Simulation summary

Calculations on BiSnNb2S4 (R-3m) with r2SCAN+rVV10 yield a volumetric mass density of 6.24 g/cm^3, a ΔE vs. competing phases of 42 meV atom⁻¹, a cohesive energy of the solid of 4.94 eV/atom and a Fermi-level density of states of 0.34 per eV per atom. Calculations on orthorhombic BaMg$_{2}$AsN (Cmcm, No. 63) with DFT-r2SCAN yield a shear modulus μ of 44 GPa and a Young's modulus (Y) of 106 GPa. With DFT-r2SCAN, we obtain for orthorhombic ZrAl$_{2}$ (Imma, No. 74) a net magnetic moment μ of 0.00 μ_B/atom. With DFT-HSE06, we obtain for rocksaline MgWN$_{2}$ a calculated minimum direct band gap of 2.41 eV and a calculated E$_{g}$ (with SOC) of 1.57 eV. Calculations on tetragonal BaZrBi (I4/mmm, No. 139) (face: (0 0 1)) with r2SCAN+rVV10 yield a mean surface energy of the equilibrium morphology of 0.50 J/m2, a proportion of the equilibrium particle surface occupied by the dominant facet type of 55 %, a particle flatness (Wulff model) of 2.52, an elongation of the equilibrium crystal shape of 1, a formation energy ΔE$_{f}$ for a 5 nm crystallite of -0.469 eV/atom and an area fraction of {001} facets in the Wulff shape of 55 %. With DFT-HSE06, we obtain for orthorhombic KCu$_{2}$PS$_{4}$ (Pmn2$_{1}$, No. 31) a calculated bandgap energy of 2.64 eV. Calculations on rhombohedral ordered Sn$_{0.5}$Ge$_{0.5}$F$_{3}$ (R-3, No. 148) with DFT-r2SCAN yield an atomic volume of 14.7 Å3/atom. With r2SCAN+rVV10, we obtain for tetragonal CsPtGa$_{4}$Ge$_{2}$ (P4/mmm, No. 123) a compression modulus of 40 GPa.